Calculations on Cl at an interstitial site in cubic indium oxide with DD-RSH-CAM (remark: further charges may be stable) yield a zero-phonon transition energy for hole capture by the q = -1 defect of 2.60 eV, a Franck–Condon shift for hole capture at charge -1 of 1.25 eV, an average phonon energy for hole capture in charge state -1 of 42 meV, a lower bound on the HR factor for hole capture at charge -1 of 30.2, a classical barrier height E<sub>b</sub> for nonradiative h⁺ capture at q = -1 of 0.36 eV and a peak emission energy E<sub>em</sub> for hole capture at charge -1 (if radiative) of 1.35 eV.
With DFT (r2SCAN), we obtain for a pair made of Ga replacing Sn and F replacing O in α-tin monoxide a metastable ε(2+/+) − E<sub>v</sub> of 0.23 eV.
Calculations on orthorhombic barium metaniobate (BaNb<sub>2</sub>O<sub>6</sub>) (Pbam) with DFT (r2SCAN) yield an energy above the hull (EAH) of 0.0 meV per atom, an atomization energy per atom of 6.67 eV/atom and a crystallographic density D<sub>x</sub> of 5.57 g/cm^3. In the lab, BaNb2O6 (orthorhombic) shows a density of 5.44 g/cm³ (298 K).
Calculations on triclinic Cu<sub>3</sub>La<sub>8</sub>O<sub>16</sub>(010) surface (P1) (top layer 2 O, then La, from the bulk band edges) with DFT (r2SCAN) yield an electron affinity (EA) of 4.24 eV.
Calculations on F on O's site in Y3ScO6 (R-3) (site 18f at 0.03 0.21 0.4, in the growth that favours it most) with r2SCAN with HSE06 band edges yield a formation energy ΔE<sub>f</sub> with the Fermi level at the center of the bandgap of -1.24 eV.
Calculations on the Cu self-interstitial in sulvanite-type NbCu<sub>3</sub>Te<sub>4</sub> (at the defect's most favorable μ limit) with r2SCAN+rVV10 with HSE06 band edges yield a ΔE<sub>f</sub>(q = +1) with the Fermi energy at the VBM of -0.06 eV and a ΔE<sub>f</sub>(q = 0) with the Fermi energy at the VBM of 1.18 eV.
With DFT (r2SCAN), we obtain for orthorhombic AlPd<sub>4</sub>Ni(110) surface (Cmmm) (top layer a half-occupied layer of Pd, then Ni) a work function of 4.52 eV.
Calculations on a pair made of N replacing O and Ga replacing Sn in rutile tin dioxide with hybrid DFT (HSE06) (remark: Ga_Sn–N_O(+4) may not be converged) yield a net magnetic moment of the defect with charge +4 of 0 Bohr magnetons.
With hybrid DFT (HSE06), we obtain for Tm replacing Li in tetragonal lithium hexafluorogermanate (Li<sub>2</sub>GeF<sub>6</sub>) (P4<sub>2</sub>/mnm) (remark: 4f levels left out) an ε(2+/0) − E<sub>v</sub> of 5.67 eV, an E<sub>c</sub> − ε(2+/0) of 3.14 eV, an ε(0/2−) − E<sub>v</sub> of 7.14 eV and an E<sub>c</sub> − ε(0/2−) of 1.67 eV.
Calculations on C15 Fe<sub>2</sub>Y(111) surface (Fd-3m) (top layer a half-occupied layer of Fe, then Y) with DFT (r2SCAN) yield a surface energy γ of 1.48 J m⁻².
Calculations on hexagonal CuCaP(0001) surface (P6<sub>3</sub>/mmc) (top layer a half-occupied layer of Ca, then CuP) with DFT (r2SCAN) yield a Ca surface-atom displacement along the outward normal, referenced to the slab center of -0.33 angstrom.
With r2SCAN+rVV10, we obtain for tetragonal Ga<sub>2</sub>TeSe<sub>2</sub>(110) surface (I4<sub>1</sub>md) (top layer a half-occupied layer of Se, then Ga) a surface energy γ of 0.54 J m⁻².
With DFT (r2SCAN), we obtain for rhombohedral Nb<sub>2</sub>Sr<sub>3</sub>O<sub>8</sub>(0001) surface (R-3m) (top layer Sr, then 3 O) a surface energy γ of 1.01 J m⁻².
With r2SCAN with HSE06 band edges, we obtain for an Y vacancy in monoclinic Sc<sub>5</sub>YN<sub>6</sub> (C2/m) a zero-phonon transition energy for hole capture by the q = +2 defect of 0.56 eV, a Franck–Condon shift for hole capture at charge +2 of 0.85 eV, an average phonon energy for hole capture in charge state +2 of 43 meV, a lower bound on the HR factor for hole capture at charge +2 of 19.7 and a classical barrier height E<sub>b</sub> for nonradiative h⁺ capture at q = +2 of 0.02 eV.
Calculations on a Zn-on-Rh antisite defect in monoclinic RhZnF<sub>5</sub> (C2/c) with r2SCAN with HSE06 band edges (remark: further charges may be stable) yield a zero-phonon transition energy for electron capture by the q = 0 defect of 2.12 eV, a relaxation energy for electron capture in charge state 0 of 0.82 eV, an average phonon energy ⟨ħω⟩ for electron trapping at a defect of charge 0 of 65 meV, a lower limit on the Huang–Rhys factor for electron capture by a center of charge 0 of 12.6, a classical electron capture barrier ΔE<sub>b</sub> (initial charge 0) of 0.51 eV and a photoluminescence peak energy for radiative recombination of a conduction-band electron with the defect in charge state 0 of 1.30 eV.
Calculations on a random solid solution of Ga<sub>0.367</sub>In<sub>0.633</sub>N (P6<sub>3</sub>mc) with DFT (r2SCAN) yield a heat of formation of -0.26 eV/atom.